crystal	symmetry	case	theory	remark	ΔE_sub [eV]
RuAl	#123	gallium at the aluminum position (Ga_Al), under -2.4% of biaxial strain in the (001) plane, 1 in 16	GGA-PBE	doubtful: it includes the strain energy of another functional's geometry	0.8
Si2GeSn	P-4m2	Bi substituting for Sn, under +2% of biaxial strain in the (001) plane, 1 in 8	DFT-LDA	doubtful: it includes the strain energy of another functional's geometry	1.0